Compound, Case, Functional, Remark, Result
SiO2 layer on the (001) surface of silicon, Si atom (bonded to 4 Si at 2.33 to 2.35 Å; 2.6 Å from the defect's centre; 6.4 Å into the Si from the other interface) at interstitial H (charge -1; 8.9 Å into the Si from the interface) in a stack, r2SCAN ΔSCF on HSE06 geometries, atoms' shifts narrowly missed their lab check; one small model of the interface; the frozen core made Si's shifts 12% too large in test molecules, Si 2p binding energy shift with respect to the average in the interior of defect-free silicon -0.56 eV
SiO2 on a 4H-SiC(1-100) substrate, Si atom (bonded to 3 O at 1.59 to 1.91 Å and 1 C at 1.87 Å; 2.7 Å from the defect's centre; 0.7 Å into the amorphous SiO2 from the interface) at an O vacancy (charge +2; 0.3 Å into the amorphous SiO2 from the interface) in a stack, r2SCAN ΔSCF on HSE06 geometries, atoms' shifts narrowly missed their lab check; one small model of the interface; the frozen core made Si's shifts 12% too large in test molecules, change in the same atom's Si 2p binding energy on introducing the defect 1.82 eV